compound	symmetry	theory	electron-phonon coupling λ in r2SCAN
LiCaPd<sub>2</sub>H<sub>6</sub>	Fm-3m	linear response in r2SCAN	0.43
SrAlSi	P-6m2	linear response in r2SCAN	0.75
Y<sub>2</sub>RhIr	Fm-3m	linear response in r2SCAN	0.07
LiTc3Pd2	P-6m2	linear response in r2SCAN	1.16
ZrTi<sub>2</sub>Tc<sub>2</sub>	I4/mmm	linear response in r2SCAN	0.54
TiNb<sub>4</sub>In	Cmmm	linear response in r2SCAN	0.74
SrPtCd	Pnma	linear response in r2SCAN	0.20
BaPtSb	P-6m2	linear response in r2SCAN	0.67